formula  symmetry  system  theory  result
Co₂FeSe₄  C2/m  -  PBEsol  shortest interatomic contact 2.318 angstrom
Al₇Ga₅  C2/m  (100) surface plane, 13.1 Å film  MACE-MPA-0 (machine-learned potential)  specific surface energy 0.6 J/m2